Calculated properties

Calculations on cyclo[C(CH<sub>2</sub>CH<sub>3</sub>)CH<sub>2</sub>CH<sub>2</sub>CH<sub>2</sub>CH<sub>2</sub>]_ads → cyclo[C(CH<sub>2</sub>CH<sub>3</sub>)CH<sub>2</sub>CH<sub>2</sub>CH<sub>2</sub>CH]_ads + H_ads at the ruthenium (10-11) surface with rev-vdW-DF2 (remark: this method missed its lab check) yield an activation barrier from the adsorbed reactant of 0.01 eV.
Calculations on CH<sub>2</sub>CCH* → CH<sub>2</sub>C* + CH* on Al/Sc-terminated Al<sub>3</sub>Sc(111) with rev-vdW-DF2 (remark: this method missed its lab check) yield an activation barrier from the adsorbed reactant of 0.97 eV.
Calculations on H atom transfer from adsorbed AlH<sub>2</sub>F to the Al-terminated RuAl(100) surface, leaving AlHF* with optB88-vdW//rev-vdW-DF2 (remark: the same calculation in rev-vdW-DF2 missed its lab check) yield an activation barrier from the adsorbed reactant of 1.05 eV and an energy of the transition state relative to the gas-phase reactant of -1.33 eV.
Calculations on CH<sub>3</sub>CCH(ads) → CH<sub>2</sub>CCH(ads) + H(ads) on TiN(100) with mixed N/Ti termination with optB88-vdW//rev-vdW-DF2 (remark: the same calculation in rev-vdW-DF2 missed its lab check) yield an activation barrier from the adsorbed reactant of 1.04 eV and an energy of the transition state relative to the gas-phase reactant of 0.43 eV.
Calculations on SiFI3(ads) → SiI3(ads) + F(ads) on Si-terminated tetragonal MoSi2(112) with rev-vdW-DF2 (remark: this method missed its lab check; an adsorbate has partly split; the path may rise further; a lower path, on which other bonds change too, may exist; the barrier may be far too high, as the path may not begin at the reactant's lowest pose; only an estimate, as no saddle converged) yield an activation barrier from the adsorbed reactant of 1.92 eV.
Calculations on CH<sub>3</sub>C* → CH<sub>2</sub>C* + H* on Ir(111) with rev-vdW-DF2 (remark: this method missed its lab check) yield an activation barrier from the adsorbed reactant of 0.93 eV.
Calculations on the reaction cyclo[CCH(O)CHCHCHCH]* → cyclo[CCH(O)CCHCHCH]* + H* on Mo(111) with RPBE//rev-vdW-DF2 yield an activation barrier from the adsorbed reactant of 0.81 eV.
With r²SCAN+rVV10//rev-vdW-DF2, we obtain for the reaction Nb(CH3)2Cl2* → Nb(CH3)Cl2* + CH3* on Si-terminated NbSi2(10-12) (remark: the same calculation in rev-vdW-DF2 missed its lab check; the surface itself rearranges; only an estimate, as no saddle converged) an activation barrier from the adsorbed reactant of 0.02 eV.
Calculations on the reaction Al(EtCp)(CH3)* → Al(EtCp)* + CH3* on Al/Ir-terminated IrAl(110) with rev-vdW-DF2 (remark: this method missed its lab check; close to its periodic image, so may depend on the cell's size; a lower path, on which other bonds change too, may exist; a much lower path may exist) yield an activation barrier from the adsorbed reactant of 1.76 eV.
With rev-vdW-DF2, we obtain for ligand dissociation over Si-terminated CoSi<sub>2</sub>(111) (*Co(CH<sub>3</sub>N(CH<sub>3</sub>)CH<sub>2</sub>CHN(CH<sub>3</sub>)CH<sub>3</sub>) → *Co + *CH<sub>3</sub>N(CH<sub>3</sub>)CH<sub>2</sub>CHN(CH<sub>3</sub>)CH<sub>3</sub>) (remark: this method missed its lab check) an activation barrier from the adsorbed reactant of 0.92 eV.
With RPBE//rev-vdW-DF2, we obtain for scission of chemisorbed RuCl(CO)<sub>2</sub> into adsorbed Ru(CO)<sub>2</sub> and adsorbed Cl on CsCl-type RuSi(110) with Ru/Si termination (remark: the saddle is mainly another motion than the bond's breaking) an activation barrier from the adsorbed reactant of 0.40 eV.
With rev-vdW-DF2, we obtain for OSiO(ads) → SiO(ads) + O(ads) on NiSi(111) with mixed Ni/Si termination (remark: this method missed its lab check; the barrier may be too low, as DFT didn't follow the whole path) an activation barrier from the adsorbed reactant of 0.41 eV.
With optB88-vdW//rev-vdW-DF2, we obtain for the reaction HF* → F* + H* on Si-terminated Mo5Si3(110) (remark: the same calculation in rev-vdW-DF2 missed its lab check) an activation barrier from the adsorbed reactant of 0.34 eV and an energy of the transition state relative to the gas-phase reactant of 0.11 eV.
With rev-vdW-DF2, we obtain for the surface reaction SiH<sub>3</sub>Cl_ad → SiH<sub>2</sub>Cl_ad + H_ad on Si-precovered, Si-terminated C54-TiSi<sub>2</sub>(111) (8.8 Si_ad nm⁻²) (simulation cell of 1.36 nm² in the surface plane) (remark: this method missed its lab check on clean surfaces' barriers) an activation barrier from the adsorbed reactant of 0.94 eV, a reverse activation barrier from the separately adsorbed products of 1.46 eV and an energy of the transition state relative to the gas-phase reactant of 0.62 eV.
Calculations on the reaction AlH<sub>2</sub>F(a) → AlHF(a) + H(a) on Al-terminated γ-TiAl(110) with optB88-vdW//rev-vdW-DF2 (remark: the same calculation in rev-vdW-DF2 missed its lab check; a bond is so stretched that an adsorbate may be little more than its pieces) yield an activation barrier from the adsorbed reactant of 0.18 eV.
With rev-vdW-DF2, we obtain for the elementary step CCHCHC(C)O* + * → CHCHC* + CCO* on Rh(211) (remark: this method missed its lab check) an activation barrier from the adsorbed reactant of 1.10 eV.